Task: estimate the DD-PBE0 on HSE06 geometries result for N on C's site next to a vacancy of C in 4H-SiC [P63mc] (4H polytype, charge 0, spin 1/2, on the hexagonal site of C and the quasi-cubic site of C, about Cs symmetry, nucleus: C with 4 Si at 1.87 to 1.89 Å, 1.88 Å from the atom with the most spin, mean of 2 alike).
Answer: ¹³C Fermi contact term a 6.44 MHz, axial component b of the carbon-13 hyperfine tensor (A∥ = a + 2b) 2.01 MHz and Voronoi spin population of the atom 0.018 electrons

Task: estimate the PBEsol on HSE06 geometries result for interstitial C next to interstitial H in C [Fd-3m] (charge 0, spin 1/2, about Cs symmetry, nucleus: C with 4 C at 1.42 to 1.61 Å, 1.42 Å from the atom with the most spin).
Answer: ¹³C Fermi contact term a -19.0 MHz, axial component b of the carbon-13 hyperfine tensor (A∥ = a + 2b) -1.54 MHz and Voronoi spin population of the atom 0.006 electrons